[TASK] O vacancy in the vicinity of the a-Al2O3/a-HfO2 interface, distance to interface 1 = 5.0 Å, in a-Al2O3, Al coordination number 3 (remark: one site in one model; a metastable level in HSE06; includes a wider rearrangement of the stack; not converged with the cell's size; an unsure charge correction; the same calculation in HSE06 missed its lab check): +1/0 trap level above the valence band edge of amorphous HfO2 = 2.56 eV
[HISS] V_O with added N near the a-HfO2/a-SiO2 interface (model 2), z = 1.0 Å into amorphous HfO2, with z = 0 at interface 1 (remark: one site in one model; a metastable level in HSE06; the same calculation in HSE06 missed its lab check): +2/+1 trap level above the valence band edge of amorphous HfO2 = 3.03 eV, +1/0 trap level above the valence band edge of amorphous HfO2 = 1.83 eV